When SnCdNa2O4 (P2/m) is calculated with DD-RSH-CAM with spin-orbit coupling, the computed smallest vertical gap relative to the band gap Eg, both from DD-RSH-CAM is 0.03 eV. When ScTeCl (Cmcm) is calculated with HSE06, the computed lowest direct bandgap is 1.51 eV. When ZnZr2 (I4/mmm) is calculated with r²SCAN+rVV10, the density is 6.79 g/cm^3, the energy relative to competing phases is 22 meV/atom, the crystal binding energy relative to isolated atoms is 4.74 eV atom⁻¹ and the DOS(EF) is 0.95 per eV per atom. We ran r2SCAN on TaP (Fm-3m) and found that its formation energy per atom is -0.48 eV atom⁻¹. We ran r²SCAN+rVV10 on MoTeSe2 (P-6m2) and found that its V/N is 24.1 A^3/atom. When Bi2K4Cs (R-3m) is calculated with r²SCAN+rVV10, the formation energy per atom is -0.50 eV atom⁻¹. We ran r²SCAN+rVV10 on PbSrCl4 (Pmn21) and found that its formation energy per atom is -2.20 eV atom⁻¹. We ran time-dependent LDA on MgLiCl3 (R3) and found that its position of the main maximum of −Im(1/ε) in TD-DFT is 19.9 eV.